Computed values

Task: estimate the DFT-LDA result for Nb2S3Se (P-6m2) (P-6m2 order with 15% unlike pairs) (remark: doubtful).
Answer: density of states within about 0.4 eV of the Fermi level 0.702 states/eV per atom

Q: What does GGA-PBE give for B2 MnZn (Pm-3m) (-2.4% biaxial strain in the (001) plane)?
A: The density of states within about 0.4 eV of the Fermi level is 0.618 states/eV per atom, the largest spin moment on one atom is 3.366 μB, the energy relative to the unstrained cell is -0.036 meV/atom and the mean in-plane stress, positive in tension is 0.082 GPa.
Experiment gives unstrained Mn0.50Zn0.50 (alloy, β1, CsCl type, Pm-3m) an ordered moment of 3.4 μB (for Mn, canted, total Mn moment, neutron diffraction).

Q: What does revTPSS give for Ti8N5 (P-4m2) (+1.5% biaxial strain in the (100) plane)?
A: The density of states within about 0.4 eV of the Fermi level is 0.558 states/eV per atom.

Task: estimate the GFN1-xTB (tight binding) result for NbWMo2S8 (Imm2) (+0.5% biaxial strain in the (010) plane) (remark: doubtful: it relaxed to a cell whose proportions differ from the given one's by over 8%).
Answer: density of states within about 0.4 eV of the Fermi level 0.297 states/eV per atom, energy relative to the unstrained cell 0.610 meV/atom and mean in-plane stress, positive in tension 0.898 GPa

Task: estimate the GGA-PBE result for PdNi5Al6 (C2/m) (-0.75% biaxial strain in the (010) plane).
Answer: density of states within about 0.4 eV of the Fermi level 0.409 states/eV per atom

Task: estimate the GGA-PBEsol result for Nb3Al3C5 (P6_3/mmc) (at 5 GPa).
Answer: density of states within about 0.4 eV of the Fermi level 0.288 states/eV per atom

Task: estimate the GGA-PBE result for CoRuSi4 (I4_1/amd).
Answer: density of states within about 0.4 eV of the Fermi level 0.494 states/eV per atom

Task: estimate the GGA-PBE result for hafnium dodecaboride (Fm-3m).
Answer: density of states within about 0.4 eV of the Fermi level 0.097 states/eV per atom

Task: estimate the DFT-LDA result for Au12Sn3Sb (Pmm2).
Answer: density of states within about 0.4 eV of the Fermi level 0.286 states/eV per atom

Task: estimate the r2SCAN meta-GGA result for HfTa3O8 (Immm).
Answer: density of states within about 0.4 eV of the Fermi level 0.367 states/eV per atom

Q: What does DFT-LDA give for W3MoSe3Te5 (Pm) (+0.8% uniaxial strain along [010])?
A: The density of states within about 0.4 eV of the Fermi level is 0.292 states/eV per atom.

Task: estimate the GGA-PBEsol result for HfNb2Mo3N6 (P-6m2) (P-6m2 order with 17% unlike pairs).
Answer: density of states within about 0.4 eV of the Fermi level 0.469 states/eV per atom and energy relative to the P3m1 order -0.030 meV/atom

Q: What does r2SCAN meta-GGA give for Hf3V3Al6C10 (P-3m1)?
A: The density of states within about 0.4 eV of the Fermi level is 0.205 states/eV per atom.

Q: What does GGA-PBEsol give for Zr10AlGaSn6 (P-31m)?
A: The density of states within about 0.4 eV of the Fermi level is 0.604 states/eV per atom.

Task: estimate the r2SCAN meta-GGA result for VTa2NbS8 (Pmmm).
Answer: density of states within about 0.4 eV of the Fermi level 0.431 states/eV per atom, spin polarisation near the Fermi level 28.08 % and largest spin moment on one atom 1.587 μB

Q: What does WC give for WSbO4 (I4_1/a)?
A: The density of states within about 0.4 eV of the Fermi level is 0.443 states/eV per atom.

Q: What does DFT-LDA give for Zr2TiMoS8 (P2/m) (+2% uniaxial strain along [100], other dimensions held)?
A: The density of states within about 0.4 eV of the Fermi level is 0.414 states/eV per atom.

Q: What does PW91 give for CdCoO3 (P4/mmm) (started as P4/mbm)?
A: The density of states within about 0.4 eV of the Fermi level is 0.533 states/eV per atom, the spin polarisation near the Fermi level is -65.98 % and the largest spin moment on one atom is 1.700 μB.

Task: estimate the revTPSS result for delta-molybdenum mononitride (P6_3mc).
Answer: density of states within about 0.4 eV of the Fermi level 0.380 states/eV per atom

Task: estimate the PBE+rVV10L result for CdMnSSe (R3m) (+2% biaxial strain in the (0001) plane).
Answer: density of states within about 0.4 eV of the Fermi level 0.121 states/eV per atom and largest spin moment on one atom 4.227 μB

Task: estimate the GGA-PBE result for ZrTaC2 (Pmm2) (-2.25% biaxial strain in the (001) plane).
Answer: density of states within about 0.4 eV of the Fermi level 0.271 states/eV per atom

Task: estimate the GGA-PBE result for SrScCu10 (P6/mmm).
Answer: density of states within about 0.4 eV of the Fermi level 0.507 states/eV per atom

Q: What does vdW-DF-cx give for CuCo2O2S2 (Imma) (+1% uniaxial strain along [001], other dimensions held) (remark: doubtful)?
A: The density of states within about 0.4 eV of the Fermi level is 0.571 states/eV per atom.

Task: estimate the r2SCAN meta-GGA result for HfTaAl3C4 (P-6m2).
Answer: density of states within about 0.4 eV of the Fermi level 0.126 states/eV per atom

Task: estimate the GFN1-xTB (tight binding) result for Mo6SnS8 (R-3) (+0.8% uniaxial strain along [0001]).
Answer: density of states within about 0.4 eV of the Fermi level 0.600 states/eV per atom, energy relative to the unstrained cell 0.603 meV/atom and uniaxial stress, positive in tension 1.338 GPa

Task: estimate the GGA-PBE result for Cd2SeTe (P-3m1).
Answer: density of states within about 0.4 eV of the Fermi level 0.248 states/eV per atom

Task: estimate the r2SCAN meta-GGA result for Ta2VNb3C6 (C2/m) (+2.25% biaxial strain in the (100) plane).
Answer: density of states within about 0.4 eV of the Fermi level 0.402 states/eV per atom, energy relative to the unstrained cell 24.43 meV/atom and mean in-plane stress, positive in tension 15.21 GPa

Q: What does GGA-PBEsol give for Nb5Si3 (P63/mcm) (-3% biaxial strain in the (11-20) plane) (remark: doubtful: the average over energy may be far from the value at the Fermi level itself, and can even change the other way)?
A: The density of states within about 0.4 eV of the Fermi level is 0.666 states/eV per atom.

Task: estimate the rev-vdW-DF2 result for Sc2Ge2Te5 (P3m1).
Answer: density of states within about 0.4 eV of the Fermi level 0.208 states/eV per atom and energy relative to the P-3m1 order with 29% unlike pairs 11.10 meV/atom

Task: estimate the GGA-PBE result for indium (Cmce).
Answer: density of states within about 0.4 eV of the Fermi level 0.294 states/eV per atom

Task: estimate the r2SCAN meta-GGA result for Nb5MoC3As3 (P3m1).
Answer: density of states within about 0.4 eV of the Fermi level 0.518 states/eV per atom

Q: What does PBE+D3(BJ) give for Sc3B5N8 (P3m1) (on the lattice of Al3B5N8)?
A: The density of states within about 0.4 eV of the Fermi level is 0.276 states/eV per atom.